clean (110) surface of tungsten, reaction HfCp2Me2 → Hf(C5H5)2Me* + Me* (HfCp2Me2 = bis(cyclopentadienyl)dimethylhafnium) at a full inhibitor layer of acetylacetone (enol) (bound by Hacac → C5H7O2* + ½ H2; 2.7 per nm²), 1.48 nm² supercell, gas pressure 10 Pa by transition-state theory on r²SCAN+rVV10 (remark: not checked against measurements; a product has no bond to the surface, and might desorb; from a constrained structure, not a true saddle; other bonds change too; the inhibitors move aside, over an unknown barrier; with estimated vibrations) => log10 of the net rate per site in s⁻¹ at 150 °C, for this reaction in the absence of competing ones -26.5, log10 of the net rate per site in s⁻¹ at 250 °C, for this reaction in the absence of competing ones -22.2, log10 of the net rate per site in s⁻¹ at 350 °C, for this reaction in the absence of competing ones -19.3
tantalum aluminum carbide Ta3Al2C (P4_132), r2SCAN-optimized geometry by LAK => ρλ at constant λ 33.2 ×10⁻¹⁶ Ω m²
wurtzite ZnO (P63mc), C migration by the interstitial mechanism, path: the lowest for long-range travel within one plane, charge +4 by GGA-PBEsol (remark: not checked against measurements) => migration barrier 1.42 eV
beta-gallium oxide, N_O defect, charge 0, spin 1/2, on the O site with 3 Ga at a mean 1.87 Å, about Cs symmetry, nucleus: O with 3 Ga at 1.85 to 1.96 Å, 2.68 Å from the atom with the most spin by PBEsol on HSE06 geometries => ¹⁷O hyperfine coupling (Axx + Ayy + Azz)/3 -17.6 MHz, anisotropic ¹⁷O hyperfine coupling constant b (A∥ = a + 2b) -13.3 MHz, e²qQ/h for ¹⁷O 5.04 MHz, net unpaired spin inside the atomic Voronoi polyhedron 0.081 electrons
clean (0001) face of Al2O3 in the alpha phase, Cl atom (in Cl4Nb; bonded to Nb, and to Al of the surface; one of 2 alike) of reacted NbCl5 (split into Cl4Nb (on Al and O) and Cl (on Al)), surface concentration Γ = 0.73 nm⁻² by HSE06 ΔSCF on r²SCAN+rVV10 geometries (remark: not checked against measurements; other products may be lower) => Cl 2p3/2 XPS chemical shift from gas-phase NbCl5 (reference averaged over its chemically distinct Cl atoms bonded to Nb) -1.33 eV
interstitial C at the Al3Sc(111)/Ru(0001) coincidence interface, areal solute density 1/0.87 nm⁻², commensurate 3:13 surface cells, θ = 16.1°, ε(Ru) = 2.7%, 2.7% by GGA-PBEsol (remark: the same calculation in r2SCAN missed its lab check; an idealized interface, with no sites tried inside the Ru; the conductor would break within itself first) => Rice-Wang change in cleavage work per impurity atom (negative when embrittling), impurity left on the Ru side of the cleaved interface -0.77 eV
gaseous AlMePh, name: methyl(phenyl)aluminium by ωB97M-V//ωB97X-D3(BJ) => RMS orbital radius of the additional electron in the relaxed negative ion 2.1 Å
amorphous TiO2 surface with an OH density of 4.1 nm⁻², reaction MoCl5 → MoCl4* + Cl* at a full inhibitor layer of 3-hexyne (bound by hexyne + H* → C6H11*; 2.7 per nm²), less one molecule per cell,, 1.46 nm² supercell, gas pressure 10 Pa by transition-state theory on rev-vdW-DF2//r²SCAN+rVV10 (remark: not checked against measurements; an unconfirmed saddle; one patch of a glass that a learned potential made; with estimated vibrations) => base-10 logarithm of the unimolecular rate constant from the adsorbed state in s⁻¹ at 400 °C 8.2
clean (0001) surface of ruthenium, methoxo(methyl)bis(methylcyclopentadienyl)hafnium adsorbed on a full inhibitor layer of ethanol (bound by EtOH → C2H5O* + ½ H2; 5.7 per nm²), less one molecule per cell,, 1.57 nm² supercell, gas pressure 10 Pa by transition-state theory on rev-vdW-DF2//r²SCAN+rVV10 (remark: not checked against measurements; with estimated vibrations) => log10(θ) at adsorption-desorption equilibrium for the intact molecule, 250 °C, reactions ignored -10.3
amorphous SiO2 with 4.1 Si-CH3 per nm², surface C atom (bonded to 3 H, and to C of the adsorbate; 1.7 Å below the adsorbate-free surface's top heavy atom) beside reacted butanal (turned into C5H11O (with CH3 from the slab, on Si)), coverage 0.69 per nm² by HSE06 ΔSCF on r²SCAN+rVV10 geometries (remark: its lab check passed, but had no case like this; one small patch, and a learned potential made the glass; other products may be lower) => carbon 1s ionisation energy referred to the adsorbate-free surface's vacuum level after calibration against a single measured line 289.20 eV
reaction MoCp(CO)(NO)* → MoCp(NO)* + CO* on Mo(111) by RPBE//rev-vdW-DF2 (remark: a reactant or product has no intact minimum; further bonds break past the saddle) => ETS − EIS, with the adsorbed reactant as initial state 0.55 eV
interstitial H in amorphous In-Ga-Zn oxide (In:Ga:Zn = 5:1:3), 168-atom sample no. 3 by HSE06 (relaxed in HSE06) + transition-state theory with r²SCAN prefactors (remark: a learned potential made the glass; the activation energy is too high, to judge by measurements) => log10 diffusion coefficient (cm²/s) of the defect with charge +1 at T = 100 °C -18.4, log10 diffusion coefficient (cm²/s) of the defect with charge +1 at T = 200 °C -14.9, log10 diffusion coefficient (cm²/s) of the defect with charge +1 at T = 300 °C -12.6, log10 diffusion coefficient (cm²/s) of the defect with charge +1 at T = 400 °C -11.1
OH-terminated m-ZrO2(-111) (4.5 bridging OH nm⁻²), O atom (in C4H10O3P; bonded to P; accepting an H bond from O) of reacted BuPO3H2 (split into C4H10O3P (on Zr) and H (on O)), surface concentration Γ = 0.75 nm⁻² by r²SCAN ΔSCF on r²SCAN+rVV10 geometries (remark: its lab check passed, but had no case like this; other products may be lower) => oxygen 1s ionisation energy referred to the adsorbate-free surface's vacuum level after calibration against a single measured line 535.65 eV, O 1s core-level shift with respect to the substrate line 0.99 eV, initial-state term of ΔEB(O 1s) relative to the substrate line -0.29 eV, ΔBE_final(O 1s) vs. substrate peak 1.28 eV
gaseous MoF5, name: molybdenum pentafluoride by binary-encounter-Bethe (BEB) theory on Hartree-Fock orbitals with an ωB97M-V threshold (remark: not checked against measurements; Hartree-Fock's electronic state may differ from DFT's) => maximum of the total ionization cross section σ_ion(E) for electron collisions 7.88 Å², energy of the electron-impact ionisation cross-section maximum 127 eV
Ni(cyclo[C(CHCH3)CHCHCHCH])(EtCp) adsorbed on Al/Ni-terminated NiAl(110) by r²SCAN+rVV10//rev-vdW-DF2 (remark: the same calculation in rev-vdW-DF2 missed its lab check) => ΔEf (vs. Ni(s), CH4(g), H2(g)) 15.62 eV
reaction Ir(acac)(CO)2* → Ir(CH3C(O)CC(CH3)O)(CO)2* + H* on Ir(111) precovered with 6.2 CH3 per nm², 1.61 nm² cell, acac: acetylacetonate by harmonic transition-state theory on r²SCAN+rVV10//rev-vdW-DF2 (remark: the same calculation in rev-vdW-DF2 missed its lab check on clean surfaces' barriers; the barrier may be too high, as the path starts above the reactants' lowest state; may be too fast, as any rise to the separated fragments isn't counted) => log10 of the forward rate constant in s⁻¹ at 200 °C -5.1, log10 of the forward rate constant in s⁻¹ at 300 °C -2.1, log10 of the forward rate constant in s⁻¹ at 400 °C 0.0, log10 of the reactive sticking coefficient at 300 °C, neglecting site blocking by the layer -1.6